DFT results

yttrium tantalum niobium silicide Y2TaNbSi2 (space group No. 115), V_Y⁰ center, 24-atom supercell by r2SCAN -> average outward relaxation of the first-neighbor shell around the defect -0.001 angstrom, largest displacement of a host atom 0.050 angstrom